crystal & system & method & remark & trap energy E_T − E_V for the +1/0 transition, with respect to the a-Al₂O₃ valence band [eV] \\
\hline
near-interfacial V_O in an amorphous Al₂O₃/SiO₂ bilayer, both layers amorphous & in the amorphous Al₂O₃, 0.5 Å away from interface 2 & HISS & one site in one model; a metastable level in HSE06; includes a wider rearrangement of the stack; the same calculation in HSE06 missed its lab check & 3.65 \\